formula, system, method, remark, Frenkel–Kontorova width of a shear-type domain wall [nm]
a parallel bilayer of MoSi2N4 sliding from AbBcBbA BcCaCcB to AbBcBbA CaAbAaC stacking, "under a vertical pressure of 8 GPa, sites lettered from the bottom, anions in capitals", LDA, the same calculation in r2SCAN+rVV10 missed its lab check, 3.94
bilayer of H-WSeTe (Se-W-Te from the bottom) on H-WSeTe (Te-W-Se from the bottom) sliding from AbA BcB to AbA CaC stacking, "registry given bottom first, anions in caps", r2SCAN+rVV10, this method missed its lab check, 4.09
a bilayer of HfSSe (S-Hf-Se from the bottom) on HfSSe (Se-Hf-S from the bottom) sliding from AcB CaB to AcB AbC stacking, "sites lettered from the bottom, anions in capitals", r2SCAN+rVV10, this method missed its lab check, 4.82
AbbA BccB-to-AbbA CaaC sliding path of the Se-Ga-Ga-Te-Te-Ga-Ga-Se (bottom to top) Ga₂SeTe bilayer of GaSe-type layers, "registry given bottom first, anions in caps", LDA, the same calculation in r2SCAN+rVV10 missed its lab check, 3.80